Task: estimate the LAK result for the (100) facet of orthorhombic Ag2SiS3 [Cmc2_1, orthorhombic] (film thickness 17.1 Å).
Answer: IP 5.9 eV

Q: What does r²SCAN give for a neutral Al vacancy (VAl) (site 1 of 3) in monoclinic ordered In0.5Al0.5Sb [Pm, monoclinic] (48-atom cell, chemical potentials of the pure elements) (remark: doubtful)?
A: The defect formation energy is 2.8 eV.

Q: What does r2SCAN+D3(BJ) give for a freestanding sheet of monoclinic ScSbS3 [P2_1/m, monoclinic] (thickness 1 layer)?
A: The calculated minimum direct energy gap is 1.388 eV.

Task: estimate the HSE06+D3 result for orthorhombic BiNO4 [Aem2, orthorhombic].
Answer: average volume per atom 14 Å³ per atom

Task: estimate the HSE06 result for a neutral Se-on-Mo antisite (next to 6 Se) in Ta2Mo2Se7Te [Pm] (24-atom cell).
Answer: average DOS within approximately ±0.4 eV of the Fermi level 0.326 states/eV per atom

Q: What does HSE06 give for a freestanding sheet of platinum disulfide (PtS2)?
A: The IP is 7.0 eV.

Task: estimate the LDA result for monoclinic Ca4Pt8Al5GaSi2 [C2, monoclinic] (two dopants in close proximity).
Answer: average DOS within approximately ±0.4 eV of the Fermi level 0.478 states/eV per atom

Task: estimate the LDA result for V substituting for Sn in 1T-SnSe2 [P-3m1] (11.1% V) (remark: doubtful: the moment doesn't fit the electron count, so bands are partly filled on this k-mesh).
Answer: cell spin magnetic moment 1.113 μB and maximum local spin moment 1.124 μB

Q: What does PBEsol give for Ge substituting for Ga (GeGa) (next to 2 Ga, 6 Zn and 4 Zr) in orthorhombic Zr2Zn3Ga3 [Pmmm, orthorhombic] (substituted fraction x = 1/12)?
A: The energy of substitution is 0.1 eV.

Task: estimate the r2SCAN+D3(BJ) result for trigonal Nb2VS6 [P-31m, trigonal].
Answer: average DOS within approximately ±0.4 eV of the Fermi level 0.437 states/eV per atom, spin polarization near the Fermi level 23.02 %, maximum local spin moment 1.631 μB and E_mix (ref. VS2 and NbS2, both P-3m1) -12.48 meV/atom

Q: What does WC give for the (101) facet of tetragonal CaRhSb2 [P4/nmm, tetragonal] (film thickness 7.9 Å)?
A: The calculated bandgap is 0.0 eV.

Q: What does MS1 give for a neutral P vacancy (next to 4 In) in In5AlP2As4 [P3m1] (48-atom cell, from the pure elements) (remark: doubtful: it includes the strain energy of another functional's geometry)?
A: The defect formation energy is 2.4 eV.

Task: estimate the r²SCAN result for a slab cut parallel to the (100) plane of Pd4Au5 (roughly 8 Å in thickness, a {110} face of the cubic parent, outermost gold substituted with silver).
Answer: vacuum work function 4.6 eV

Task: estimate the HSE06 result for Zn substituting for Ga (ZnGa) (5-fold site) in monoclinic ScPdGa4 [P2_1/m, monoclinic] (substituted fraction x = 1/16).
Answer: average DOS within approximately ±0.4 eV of the Fermi level 0.239 states/eV per atom

Task: estimate the PBEsol result for a neutral Sc vacancy (VSc) (next to 3 Ag, 1 Cu, 4 Pt and 6 Sc) in rhombohedral Sc4Pt2AgCu [R-3m, rhombohedral] (32 atoms/cell).
Answer: average DOS within approximately ±0.4 eV of the Fermi level 0.713 states/eV per atom

Q: What does HSE06 give for Zr substituting for Nb (site 3 of 4) in Nb4IrPd3Si4 [Pm] (1 in 8)?
A: The average DOS within approximately ±0.4 eV of the Fermi level is 0.379 states/eV per atom.

Task: estimate the HLE16 result for a slab cut parallel to the (100) plane of Rb2NiH4 (about 9 Å thick, orientation given in the ordered crystal's axes, with fluorine in place of the outermost hydrogen).
Answer: electron affinity (EA) 3.7 eV

Task: estimate the HSE12s result for the (100) facet of monoclinic W7Mo5 [C2/m, monoclinic] (film thickness 6.7 Å).
Answer: vacuum work function 4.9 eV

Q: What does SevenNet-0+D3(BJ) (machine-learned potential) give for a neutral In vacancy (VIn) in trigonal SrInP [P3m1, trigonal] (27-atom cell, chemical potentials of the pure elements)?
A: The defect formation energy is 0.0 eV.

Q: What does r2SCAN+D4 give for tetragonal Sr5MgIn4 [P4/mmm, tetragonal]?
A: The average DOS within approximately ±0.2 eV of the Fermi level is 0.516 states/eV per atom.

Task: estimate the HSE06 result for the (111) surface of L12 MnPd3 [Pm-3m] (6.7 Å film).
Answer: net spin moment 1.3 Bohr magnetons per atom

Task: estimate the MACE-MPA-0 (machine-learned potential) result for W substituting for Ge (WGe) in chalcopyrite cadmium germanium arsenide (substituted fraction x = 1/8).
Answer: energy of substitution 1.8 eV

Q: What does sX-LDA give for triclinic Rb3K5Pd4S4Se4 [P1, triclinic] (remark: doubtful: it includes the strain energy of another functional's geometry)?
A: The E_mix (ref. Rb2PdSSe and K2PdSSe, both Cm) is 3.513 meV/atom.

Q: What does LDA give for Te substituting for Br (TeBr) in a sheet of YFBr2 (substituted fraction x = 1/18)?
A: The IP is 6.6 eV.

Q: What does r²SCAN give for a neutral In vacancy (next to 3 As and 1 Sb) in In4Al3As4Sb3 [Cm] (42-atom cell) (remark: doubtful)?
A: The cell spin magnetic moment is 0.048 μB and the maximum local spin moment is 0.008 μB.

Task: estimate the MACE-MPA-0 (machine-learned potential) result for orthorhombic V2PdNi [Cmmm, orthorhombic].
Answer: average volume per atom 13 Å³ per atom

Q: What does HSE06 give for Al substituting for V (site 1 of 3) in TiV3O8 [P1] (1 in 9) (remark: doubtful: the cell isn't fully relaxed)?
A: The energy of substitution is -0.5 eV.

Q: What does HSE06 give for the (010) facet of orthorhombic ordered AgCl0.5Br0.5 [Fmm2, orthorhombic] (film thickness 11.8 Å)?
A: The calculated bandgap is 3.1 eV.

Task: estimate the LDA result for the (100) facet of orthorhombic Ta2Au [Fmmm, orthorhombic] (film thickness 9.1 Å).
Answer: average DOS within approximately ±0.2 eV of the Fermi level 0.993 states/eV per atom

Task: estimate the HSE06 result for monoclinic MgSnPAs [Cc, monoclinic].
Answer: calculated bandgap 1.7 eV

Q: What does r²SCAN give for Co substituting for Cu (CoCu) in cubic ScCu4Sn [F-43m, cubic] (substituted fraction x = 1/16)?
A: The unit-cell parameter a is 7.026 angstrom, the mean distance between the dopant and its 6 nearest neighbours is 2.498 angstrom and the volume change per atom is -1.050 %.

Task: estimate the HISS result for the (100) facet of tetragonal CaMgIn [P4/nmm, tetragonal] (film thickness 4.4 Å).
Answer: vacuum work function 3.3 eV